We ran r2SCAN meta-GGA on a Zn atom (bonded to 5 O; 3.91 Å from the defect) at an O vacancy (charge 0; the missing O was bonded to 1 In and 3 Zn; nearest metals Zn at 1.7 Å, Zn at 1.9 Å, In at 2.0 Å, Zn at 2.5 Å and Ga at 3.5 Å) in amorphous InGaZnO4 (remark: such values missed their lab check; a learned potential made the glass; it may ionize in a larger cell) and found that its quadrupole coupling C_Q of ⁶⁷Zn is 23.4 MHz and its field-gradient asymmetry η is 0.41.